{"formula": "Sr3WO6", "sg": "P2_1/c, #14", "xc": "DFT (r2SCAN)", "density [g/cm³]": 6.11, "energy above competing phases [meV/atom]": 6, "cohesive energy [eV/atom]": 6.03}
{"formula": "Ti3SnO8", "sg": "Cmmm, #65", "xc": "DFT (r2SCAN)", "density [g/cm³]": 4.99, "energy above competing phases [meV/atom]": 35, "cohesive energy [eV/atom]": 6.26}
{"formula": "In3GaN4", "sg": "Cm", "xc": "DFT (r2SCAN)", "density [g/cm³]": 6.74, "energy above competing phases [meV/atom]": 47, "cohesive energy [eV/atom]": 3.84}
{"formula": "Rb2SiAs2", "sg": "Ibam", "xc": "DFT (r2SCAN)", "density [g/cm³]": 3.56, "energy above competing phases [meV/atom]": -96, "cohesive energy [eV/atom]": 2.96}
{"formula": "SrCu2O2", "sg": "I4_1/amd, #141", "xc": "DFT (r2SCAN)", "density [g/cm³]": 5.61, "energy above competing phases [meV/atom]": 29, "cohesive energy [eV/atom]": 4.58, "measured": "density = 5.54 g/cm³ (single crystal, X-ray density, X-ray diffraction)"}
{"formula": "RbSO2F", "sg": "P2_1/m, #11", "xc": "r2SCAN+rVV10", "density [g/cm³]": 3.05, "energy above competing phases [meV/atom]": 58, "cohesive energy [eV/atom]": 4.05}
{"formula": "BaCa2O3", "sg": "P-3m1, #164", "xc": "DFT (r2SCAN)", "density [g/cm³]": 4.58, "energy above competing phases [meV/atom]": 89, "cohesive energy [eV/atom]": 5.43}
{"formula": "ZrCuSi2", "sg": "P4/nmm, #129", "xc": "DFT (r2SCAN)", "density [g/cm³]": 5.66, "energy above competing phases [meV/atom]": 23, "cohesive energy [eV/atom]": 5.27, "states at Fermi level [per eV per atom]": 0.36}
{"formula": "In2Nb2O7", "sg": "P1", "xc": "DFT (r2SCAN)", "density [g/cm³]": 5.21, "cohesive energy [eV/atom]": 5.64}
{"formula": "Ti5Te4", "sg": "I4/m, #87", "xc": "r2SCAN+rVV10", "density [g/cm³]": 6.17, "energy above competing phases [meV/atom]": -73, "cohesive energy [eV/atom]": 4.64, "states at Fermi level [per eV per atom]": 0.49}
{"formula": "Y4Al6O15", "sg": "C2/c", "xc": "DFT (r2SCAN)", "density [g/cm³]": 4.09, "energy above competing phases [meV/atom]": 172, "cohesive energy [eV/atom]": 6.64}
{"formula": "La3GaSe2", "sg": "Immm, #71", "xc": "r2SCAN+rVV10", "density [g/cm³]": 6.11, "energy above competing phases [meV/atom]": 33, "cohesive energy [eV/atom]": 5.26, "states at Fermi level [per eV per atom]": 0.31}
{"formula": "RbY(SeO3)2", "sg": "Pnma", "xc": "r2SCAN+rVV10", "density [g/cm³]": 4.25, "energy above competing phases [meV/atom]": -32, "cohesive energy [eV/atom]": 4.75}
{"formula": "AlAsO4", "sg": "P3_121, #152", "xc": "r2SCAN+rVV10", "density [g/cm³]": 3.45, "energy above competing phases [meV/atom]": 35, "cohesive energy [eV/atom]": 5.24, "measured": "density = 3.359 g/cm³ (trigonal)"}
{"formula": "Cu3ScO6", "sg": "Cmmm, #65", "xc": "DFT (r2SCAN)", "density [g/cm³]": 5.43, "energy above competing phases [meV/atom]": 51, "cohesive energy [eV/atom]": 4.66}
{"formula": "orthorhombic ZnSnN2", "sg": "Pna2_1, #33", "xc": "DFT (r2SCAN)", "density [g/cm³]": 6.54, "energy above competing phases [meV/atom]": -71, "cohesive energy [eV/atom]": 3.67}